{"compound": "CaBi2S3O", "space_group": "Cm", "method": "HSE", "computed E_g^dir [eV]": 2.366}